[one-shot HSE06 on r2SCAN+rVV10 orbitals and geometries] freestanding (010)-oriented Hf0.5Zr0.5O2 thin film 6 cation layers thick, cut from the ferroelectric orthorhombic Pca2_1 phase, polar c axis, layer-by-layer Hf/Zr ordering, 2 adsorbed NH3 per face per 27 Å² surface unit cell (remark: not checked against measurements; sensitive to the arrangement of H; the k-mesh can miss a band edge): energy from the valence band maximum to the vacuum level (average of both surfaces) = 5.33 eV
[r2SCAN+rVV10 with spin–orbit coupling] Te vacancy filled by NO in a freestanding 2H-MoTe2 monolayer (remark: such values missed their lab check): trap level E_t − E_v (+/0) = -0.04 eV, donor ionization energy (+/0) = 1.08 eV, ε(+1/0) vs. vacuum = -4.99 eV, acceptor ionization energy (0/-) = 0.63 eV, trap depth E_c − E_t (0/-) = 0.41 eV, ε(0/-1) vs. vacuum = -4.32 eV